Calculated properties

Zn5PtZr [P4/mmm], (001)-oriented surface, outermost layer half a layer of Pt, subsurface 2 Zn | r²SCAN | directionally averaged tensile surface stress 1.5 N/m